At the rev-vdW-DF2 level, ML PtSe2 atop polar ML CuBiP2S6 (PtSe2(√3×√3)/polar layer(1×1), interlayer twist 30°, polar layer strained to commensurability, its Cu-free face at the interface, its dipole away from the interface) (remark: not checked against measurements) shows a vacuum-aligned VBM (upper-side vacuum) of -5.859 eV and a conduction-band minimum (CBM) measured from the upper-surface vacuum level of -4.614 eV.
According to rev-vdW-DF2, a bilayer of GaSe-type GaInS2 (S-In-Ga-S from the bottom) on SnS2 in AbC BccB stacking (sites labeled bottom to top, uppercase for anions and lowercase for cations, strained to the same lattice parameter) (remark: not checked against measurements) has a vacuum-aligned VBM (upper-side vacuum) of -6.265 eV and a conduction-band minimum (CBM) measured from the upper-surface vacuum level of -5.137 eV.
At the DFT-LDA level, the AbA–BcB stacking of bilayer WSSe with its Se-W-S sheets in Se-to-Se contact (ε_xx = ε_yy = +2%, atomic planes listed from the bottom, A/B/C for anions and a/b/c for cations) (remark: not checked against measurements) shows a vacuum-aligned VBM (upper-side vacuum) of -5.758 eV and a conduction-band minimum (CBM) measured from the upper-surface vacuum level of -4.561 eV.
According to DFT-LDA, monolayer SnSSe on monolayer SnS2, Se-Sn-S from the bottom, in AbC AbC stacking (sites labeled bottom to top, uppercase for anions and lowercase for cations, strained to the same lattice parameter) (remark: not checked against measurements) has a vacuum-aligned VBM (upper-side vacuum) of -6.314 eV and a conduction-band minimum (CBM) measured from the upper-surface vacuum level of -5.622 eV.